{"compound": "free-standing ZrO2 slab (parent phase: polar orthorhombic Pca21, orientation: (011), cation layers: 8)", "system": "polar axis c, positive face has 1 O swapped out for N and negative face gains an equal number of H⁺ per 38 Å² cell", "method": "r2SCAN+rVV10", "remark": "not checked against measurements", "mean bond length in cation layer 7 (counted from the polarization's positive face) [Å]": 2.154, "mean bond length in cation layer 8 (counted from the polarization's positive face) [Å]": 2.095}
{"compound": "a free-standing (112) film of 8 cation layers cut from tetragonal (P42/nmc) Hf0.5Zr0.5O2", "system": "indexed on a 3.6 × 3.6 × 5.2 Å cell, Hf and Zr in alternate planes, with 3 × (O added as a peroxide) on each face per 37 Å² cell", "method": "r2SCAN+rVV10", "remark": "not checked against measurements; it may have no barrier to the lower form; only metastable", "mean bond length in cation layer 7 (counted from the face with the higher vacuum level) [Å]": 2.121, "mean bond length in cation layer 8 (counted from the face with the higher vacuum level) [Å]": 2.140}
{"compound": "free-standing α-Al2O3(10-10) slab (corundum, R-3c) with 12 cation layers", "system": "indexed with a = 4.8 Å, b = 4.8 Å, c = 13.0 Å, 2 × (O → 2 F) per 62 Å² surface cell on each side", "method": "r2SCAN+rVV10", "remark": "not checked against measurements", "mean bond length in cation layer 7 (counted from the face with the higher vacuum level) [Å]": 1.898, "mean bond length in cation layer 8 (counted from the face with the higher vacuum level) [Å]": 1.899, "mean bond length in cation layer 9 (counted from the face with the higher vacuum level) [Å]": 1.901, "mean bond length in cation layer 10 (counted from the face with the higher vacuum level) [Å]": 1.888, "mean bond length in cation layer 11 (counted from the face with the higher vacuum level) [Å]": 1.877, "mean bond length in cation layer 12 (counted from the face with the higher vacuum level) [Å]": 1.822}
{"compound": "a free-standing (011) film of 8 cation layers cut from polar orthorhombic (Pca21) HfO2", "system": "polar axis c, with 3 × (O replaced by NH) on each face per 37 Å² cell", "method": "r2SCAN+rVV10", "remark": "not checked against measurements", "mean bond length in cation layer 7 (counted from the polarization's positive face) [Å]": 2.157, "mean bond length in cation layer 8 (counted from the polarization's positive face) [Å]": 2.135}
{"compound": "a free-standing (110) film of 13 cation layers cut from anatase (I41/amd) TiO2", "system": "bare", "method": "r2SCAN+rVV10", "remark": "not checked against measurements", "mean bond length in cation layer 7 (counted from the surface, mean of both faces) [Å]": 1.942}